{"formula": "Ca5Ag4Al intermetallic", "sg": "No. 123", "xc": "r²SCAN", "lightness (L*)": 80, "CIELAB a* (+ red, − green)": 3, "CIELAB b*": 9, "C*": 10}
{"formula": "La2RhPd intermetallic", "sg": "No. 38", "xc": "r²SCAN", "lightness (L*)": 79, "CIELAB a* (+ red, − green)": -2, "CIELAB b*": 4, "C*": 5}
{"formula": "InSbTe2", "sg": "No. 11", "xc": "r²SCAN+rVV10", "lightness (L*)": 85, "CIELAB a* (+ red, − green)": 2, "CIELAB b*": 1, "C*": 2}
{"formula": "Pd5Ag7 intermetallic", "sg": "No. 12", "xc": "r²SCAN", "lightness (L*)": 80, "CIELAB a* (+ red, − green)": 0.00, "CIELAB b*": 4, "C*": 4}
{"formula": "Hf2CoB2", "sg": "Cmmm", "xc": "r²SCAN", "lightness (L*)": 71, "CIELAB a* (+ red, − green)": 0.00, "CIELAB b*": -3, "C*": 3}
{"formula": "magnesium cobalt silicide (MgCoSi2)", "sg": "No. 63", "xc": "r²SCAN", "lightness (L*)": 76, "CIELAB a* (+ red, − green)": -3, "CIELAB b*": 1, "C*": 3}
{"formula": "Pt5In", "sg": "Cmmm", "xc": "r²SCAN", "lightness (L*)": 85, "CIELAB a* (+ red, − green)": -1, "CIELAB b*": 3, "C*": 4}
{"formula": "MgRhAuZn intermetallic", "sg": "No. 216", "xc": "r²SCAN", "lightness (L*)": 76, "CIELAB a* (+ red, − green)": 6, "CIELAB b*": 11, "C*": 13}
{"formula": "Y2Pt4AuGa3 intermetallic", "sg": "No. 115", "xc": "r²SCAN", "lightness (L*)": 77, "CIELAB a* (+ red, − green)": 3, "CIELAB b*": 11, "C*": 12}
{"formula": "Mg2Cu2In intermetallic", "sg": "No. 12", "xc": "r²SCAN", "lightness (L*)": 83, "CIELAB a* (+ red, − green)": -1, "CIELAB b*": -7, "C*": 7}
{"formula": "NaGaPo2", "sg": "I4/mcm", "xc": "r²SCAN+rVV10", "lightness (L*)": 70, "CIELAB a* (+ red, − green)": 1, "CIELAB b*": 3, "C*": 3}
{"formula": "Nb2VPd", "sg": "P4/mmm", "xc": "r²SCAN", "lightness (L*)": 85, "CIELAB a* (+ red, − green)": -3, "CIELAB b*": 7, "C*": 8}